Calculated properties

- ordered InAs0.5Sb0.5 in Pmc21, no. 26: PET-OMat-S (machine-learned potential) isotropic shear modulus μ (Hill approximation) 22.16 GPa, VRH Young's modulus 56.74 GPa, Hill-averaged Poisson ratio 0.280, calculated Vickers hardness (empirical relation) 3.346 GPa, isotropic aggregate VP 3.680 km/s, shear sound speed (polycrystalline) 2.034 km/s
- CaSb2F12 in C2, no. 5: SevenNet-l3i5+D3(BJ) (machine-learned potential) isotropic shear modulus μ (Hill approximation) 8.10 GPa, VRH Young's modulus 20.37 GPa, Hill-averaged Poisson ratio 0.258
- Sc3MnS4 in Pm-3m: PET-OMat-S (machine-learned potential) isotropic shear modulus μ (Hill approximation) 41.84 GPa, VRH Young's modulus 109.1 GPa, highest phonon frequency at q = 0 for the cell used in the calculation 316.9 cm-1, Hill-averaged Poisson ratio 0.304, isotropic aggregate VP 6.293 km/s, shear sound speed (polycrystalline) 3.341 km/s
- SnNi3Sc2Ge in Pm, no. 6: MACE-MPA-0 (machine-learned potential) isotropic shear modulus μ (Hill approximation) 52.56 GPa, VRH Young's modulus 137.7 GPa, highest phonon frequency at q = 0 for the cell used in the calculation 279.9 cm-1, ΔE_mix vs. R3m Sc2Ni3Sn2 and R3m Sc2Ni3Ge2 12.05 meV atom⁻¹, Hill-averaged Poisson ratio 0.310, isotropic aggregate VP 5.312 km/s